[r2SCAN+rVV10 and r2SCAN] MgCd2Te3 (space group Cc) (remark: signs depend on the cell's orientation): piezoelectric stress coefficient e31 = 0.07 C/m², piezoelectric stress coefficient e32 = 0.06 C/m², piezoelectric stress coefficient e33 = -0.13 C/m², piezoelectric stress coefficient e35 = 0.00 C/m²
[HSE06+SOC] Mg2HfZrN4 (space group P2/m), holes: thermoelectric power at 900 K and a carrier density of 1e+18 cm⁻³ = 754 uV/K, thermoelectric power at 900 K and a carrier density of 1e+19 cm⁻³ = 556 uV/K, thermoelectric power at 900 K and a carrier density of 1e+20 cm⁻³ = 359 uV/K, thermoelectric power at 900 K and a carrier density of 1e+21 cm⁻³ = 174 uV/K
[DFT-r2SCAN] CaSrSb (space group No. 139): hole Fröhlich coupling constant = 1.1, electron Fröhlich coupling constant = 0.48
[r2SCAN+U and HSE06] CoBPO4(OH)2 (space group P3121): wavenumber of the most intense infrared band = 3540 cm-1, highest infrared intensity among the vibrational modes = 984 km/mol, sum of infrared (IR) band intensities = 8984 km/mol, highest LO frequency of the IR-active modes = 3719 cm-1